First-principles data

At the r²SCAN level, CaGeN(1 1 0) in P4/nmm, No. 129 shows a specific surface energy of 0.54 J/m2.

At the r²SCAN+rVV10 level, Ti₂Pb₄Sb₂O₁₃(0 0 1) in P1, No. 1 shows a specific surface energy of 1.08 J/m2.

At the GGA-PBEsol level, SnTe5 in P2/m shows a density ρ of 6.72 g/cm3, a decomposition energy (negative if stable) of 29 meV per atom and a density of states at the Fermi level of 0.46 per eV per atom.

According to r²SCAN+rVV10, Cd₄TeSeS₂ in I-4, No. 82 has a K_0 of 55 GPa.